First-principles data

HSE06 hybrid DFT predicts that V5RhSi2 (space group P-4m2) has a D(E) averaged from about 0.2 eV below to about 0.2 eV above E<sub>F</sub> of 0.502 states/eV per atom.